formula, system, theory, remark, Δ_subE_ZPE [kJ mol⁻¹]
solid C8H24B2N2 (SMILES CC(C)(C)[NH+]1[BH2-][NH+](C(C)(C)C)[BH2-]1), "molecular crystal, space group 61 (Pbca), unit cell of 4 formula units", rev-vdW-DF2, this method missed its lab check on differences between like compounds, -2.4
solid Sn(C6H11S)4 (C6H11S has SMILES [S-]C1CCCCC1), "molecular crystal, space group P42/n, 2 formula units per primitive cell", rev-vdW-DF2, this method missed its lab check on differences between like compounds, -1.4
the sublimation 1/2 Ti2(thd)2(OiPr)6(s) → TiC20H40O5(g), "molecular crystal, space group P-1, 1 formula unit per primitive cell, hypothetical packing copied from the Hf analogue, an ordered model of a disordered crystal", rev-vdW-DF2, this method missed its lab check on differences between like compounds, -5.6
crystalline Ga(iPr-guan)3, "hypothetical molecular crystal built by substitution into the In analogue's structure, P-1, 2 f.u. per primitive cell", rev-vdW-DF2, this method missed its lab check on differences between like compounds, -3.7